| crystal | space group | system | method | remark | result |
|---|---|---|---|---|---|
| TiV2C2 | R-3m | (11-20) face, 10.3 Å film | DFT-r2SCAN | - | DOS near EF (about ±0.2 eV) 0.560 states/eV per atom |
| H6AsNO4 | I-42d | point defect P_N, 1 in 4 | DFT-r2SCAN | - | substitutional energy 3.1 eV |
| Au2Ag8In | C2/m | (1 0 0) face, 14.2 Å film | DFT-PBEsol | - | work function 4.7 eV |
| ThOHCl | R-3m | freestanding sheet, 3 layers | r²SCAN+D3(BJ) | - | hole eff. mass (directional harmonic avg.) 3.047 m0 |
| YAlO3 | R-3c | - | DFT-HSE06 | - | calculated width of the largest electronic gap close to EF 6.754 eV; calculated E_gap (HOMO-LUMO) 6.754 eV |
| MnFe4B2P | Fmmm | Ni substituting for Mn, 1 in 4 | DFT-HSE06 | doubtful: it includes the strain energy of another functional's geometry | substitutional energy -0.2 eV |
| CdSn3O4 | P21/m | F substituting for O (site 1 of 4), 1 in 16 | rVV10 | - | substitutional energy -1.3 eV |
| Ca2Mg3Ir | P63/mmc | (10-10) face, 10.2 Å film | DFT-HSE06 | doubtful: it includes the strain energy of another functional's geometry | surface energy γ 0.7 J/m² |
| Co4Ni3Ag | P2/m | neutral point defect Va_Co (next to 4 Ag, 6 Co and 2 Ni), 32-atom cell, from the pure elements | DFT-PBEsol | - | defect formation enthalpy ΔHf 0.9 eV |
| V5GaAl2 | I4/mmm | - | BEEF-vdW | doubtful: it includes the strain energy of another functional's geometry | E_form -0.2 eV/atom |
| AuBi2As | R3m | - | r²SCAN+SOC | - | DOS near EF (about ±0.4 eV) 0.414 states/eV per atom |
| Cd3HgTe4 | P3m1 | neutral Cd vacancy (site 3 of 3), 32-atom cell | optB86b-vdW | doubtful: the moment doesn't fit the electron count, so bands are partly filled on this k-mesh | net spin magnetization integrated over the cell 0.556 μB; maximum site-projected spin moment 0.062 μB |
| V2In | I4/mmm | (110) surface, 8.9 Å film | optB88-vdW | doubtful: it includes the strain energy of another functional's geometry | surface energy γ 1.8 J/m² |
| AgZnVO4 | I-4 | (100) surface, 12.6 Å film | HISS | - | electron affinity 4.0 eV |
| Pb4CdS5 | I4/m | (001) surface, 5.9 Å film | DFT-HSE06 | - | electron affinity 2.6 eV |
| ZrCo5NiSi6 | Cmm2 | - | MACE-MPA-0 (machine-learned potential) | - | E_form -0.6 eV/atom |
| Cu2HPS4 | P1 | - | DFT-PBEsol | doubtful | hole eff. mass (directional harmonic avg.) 1.046 m0 |
| EuZn2SiGe | Cmcm | - | PET-OMat-S (machine-learned potential) | - | cell volume per atom 19 A^3/atom |
| Pb3CdTe4 | Cmmm | - | DFT-HSE06 | - | calculated E_gap (HOMO-LUMO) 0.069 eV |
| Pt3Au | Pm-3m | Cu substituting for Au, 1 in 8 | DFT-r2SCAN | - | DOS near EF (about ±0.4 eV) 0.982 states/eV per atom |
| Al5B20CN24 | P1 | - | DFT-r2SCAN | - | maximum site-projected spin moment 0.310 μB |
| Sn4GeS4Se6 | Cm | freestanding sheet, 2 layers | MS0 | - | electron affinity 5.4 eV |
| BaCuCrAs2 | I-4m2 | (100) surface, 4.1 Å film | WC | - | work function 4.1 eV |
| Ag7Cu | Cmmm | (1 0 0) face, 19.4 Å film | DFT-r2SCAN | - | DOS near EF (about ±0.2 eV) 0.263 states/eV per atom |